Computed values

## lone ruthenium (Ru) atom on free-standing pristine monolayer 1H-MoS2, lattice stretched 4% in both in-plane directions
RPBE on r2SCAN+rVV10 geometries results
remark: the same calculation in r2SCAN+rVV10 missed its lab check
E_bind at the most favourable binding site, free-atom reference, positive when bound: 2.45 eV
energy of the transition state for crossing the sheet, with the free atom as zero: -1.13 eV

## CH3CHCHC adsorbed on the Ir (211) facet
r2SCAN+rVV10//rev-vdW-DF2 results
remark: the same calculation in rev-vdW-DF2 missed its lab check
ΔE_f [CH4(g)/H2(g) reference]: 2.64 eV

## cyclo[CH(CH2CH3)CH2CH2CH2CH2]_ads → cyclo[C(CH2CH3)CH2CH2CH2CH2]_ads + H_ads at the Al/Ni-terminated NiAl(110) surface
harmonic transition-state theory on optB88-vdW//rev-vdW-DF2 results
remark: the same calculation in rev-vdW-DF2 missed its lab check on barriers; the barrier may be too low, as DFT didn't follow the whole path
decadic logarithm of the forward rate coefficient in s⁻¹ at 200 °C: -2.3
decadic logarithm of the forward rate coefficient in s⁻¹ at 300 °C: 0.2
decadic logarithm of the forward rate coefficient in s⁻¹ at 400 °C: 2.0
base-10 logarithm of the per-site reverse rate constant in s⁻¹ at 300 °C and unit coverages: 8.1
log10 of the reaction probability per incident gas molecule at 300 °C: -10.6

## monoclinic HfO2(010) between TiN(001) electrodes, Hf atom (bonded to 4 O at 2.02 to 2.30 Å, 1 C at 2.06 Å and 1 N at 2.19 Å; bonded to the added C; 2.3 Å into the monoclinic HfO2(010) from the electrode's outer plane) at C on O's site (2.2 Å into the monoclinic HfO2(010) from the electrode's outer plane) in a stack
LAK ΔSCF on r2SCAN geometries results
remark: atoms' shifts narrowly missed their lab check; one small model of the interface; the stack has a lower, rebuilt form; includes a wider rearrangement of the stack; the oxide's binding energies are probably too high
Hf 4f binding energy relative to gas-phase HfF4 (solid referenced to the Fermi level, gas to the vacuum level): -9.32 eV

## AlN in the wurtzite structure with 12.5% Mg and 12.5% Hf cation substitution and sequential dopant filling of adjacent basal planes, single-domain configuration, supercell of Al36Mg6Hf6N48, σ_ij = 0 for all components
LDA results
remark: the same calculation in r2SCAN+rVV10 missed its lab check
piezoelectric coefficient d33: 6.9 pm/V
piezoelectric coefficient d31: -2.9 pm/V
piezoelectric coefficient d15: -5.9 pm/V
effective piezoelectric coefficient d33,f of a clamped film along c: 4.65 pm/V

## clean Ru(0001), reaction Ru(tmm)(CO)3 → Ru(tmm)(CO)2* + CO* (Ru(tmm)(CO)3 = tricarbonyl(trimethylenemethane)ruthenium) at a full inhibitor layer of 2,2,6,6-tetramethyl-3,5-heptanedione (enol) (bound by Hthd → C11H19O2* + ½ H2; 1.9 per nm²), less one molecule per cell,, supercell area of 1.57 nm²
optB88-vdW//r2SCAN+rVV10 results
remark: not checked against measurements; the inhibitors move aside, over an unknown barrier
saddle-point energy relative to the isolated reactants: -3.44 eV
change in transition-state energy on inhibition, inhibited minus uninhibited, most favourable site on each surface: -0.29 eV
reaction energy from the separated reactants to the adsorbed products: -3.67 eV

## hydroxylated α-cristobalite SiO2(101) (single silanols, 4.9 OH/nm²), C atom (in C7H12NOZr; bonded to 3 H and N; one of 2 alike) of the adsorbed product of the step O-Zr(C5H5)(NMe2)2* + H2O → O-Zr(C5H5)(NMe2)(OH)* + HNMe2 (earlier: ZrCp(NMe2)3 binds at O-H and loses NMe2 as HNMe2), adsorption density 0.61 nm⁻²
HSE06 ΔSCF on r2SCAN+rVV10 geometries results
remark: its lab check passed, but had no case like this; the product may have lower forms
C 1s XPS peak position on a binding-energy scale zeroed at the adsorbate-free surface's vacuum level and calibrated with one measured line: 291.09 eV

## hydrogenated amorphous carbon (a-C:H, 36 at.% H, C96H54 cell), reaction C=C + H2O → C(OH)-CH of one molecule with one C=C bond, at one 1.35 Å bond picked for a low transition state, with the attacked C bonded to 3 C, and the double bond's other C to 3 C at angles of 109° and 115° to the bond
transition-state theory on r2SCAN+rVV10 results
remark: not checked against measurements; the glass is a bond-switching model; no tunnelling or back reaction
log10 of the frequency factor in s⁻¹ at 900 °C, zero-point term included: 13.1

## surface species AlH2(Me-amd) on aluminum/iridium-terminated IrAl(110), Me-amd: N,N'-dimethylacetamidinate
rev-vdW-DF2 results
remark: a bond is so stretched that an adsorbate may be little more than its pieces
ZPE change on adsorption: 0.03 eV
net atoms-in-molecules (AIM) charge of the adsorbate: 0.96 e
work function change upon adsorption at one adsorbate per 1.02 nm²: -1.86 eV
highest unscaled harmonic adsorbate frequency ω_max: 3059 cm-1

## amorphous Al2O3 with 7.2×10¹⁴ OH/cm², reaction O-H* + AlMe2(OiPr) → O-AlMe(OiPr)* + CH4 (AlMe2(OiPr) = isopropoxodimethylaluminium) at a full inhibitor layer of acetylacetone (enol) (bound by Hacac + OH* → C5H7O2* + H2O; 3.6 per nm²), supercell area of 1.11 nm²
r2SCAN+rVV10 results
remark: one patch of a glass that a learned potential made; the slab has a lower form
reacting H-C distance at the transition state: 1.15 Å
reacting Al-O distance at the transition state: 2.75 Å
reacting O-H distance at the transition state: 1.63 Å
reacting Al-C distance at the transition state: 2.29 Å

## reaction SiCH3* + H* → CH4* + Si* on Si-terminated tetragonal MoSi2(112) precovered with 14.5 O per nm², A = 1.24 nm²
rev-vdW-DF2 results
remark: this method missed its lab check on clean surfaces' barriers; the layer has a lower arrangement that the search missed; the surface itself rearranges; the layer rearranges into a higher form than its reference, and a lower one may exist; may include a further rebuilding of the surface
coverage-induced shift of the transition-state energy from its clean-surface value, both relative to the gas phase: 0.92 eV

## bare C54-TiSi2(001), reaction Hf(NMe2)4 → Hf(NMe2)3* + NMe2* (Hf(NMe2)4 = tetrakis(dimethylamido)hafnium) at a full inhibitor layer of aniline (bound by aniline → C6H6N* + H*; 4.5 per nm²), 1.57 nm² cell, gas at 10 Pa
transition-state theory on rev-vdW-DF2//r2SCAN+rVV10 results
remark: not checked against measurements; from a constrained structure, not a true saddle; other bonds change too; the final products' energy is unknown; the slab has a lower form; with estimated vibrations
log10 of the site-normalized net reaction rate in s⁻¹ at 150 °C, with competing channels neglected: -60.4
log10 of the site-normalized net reaction rate in s⁻¹ at 250 °C, with competing channels neglected: -50.2
log10 of the site-normalized net reaction rate in s⁻¹ at 350 °C, with competing channels neglected: -43.3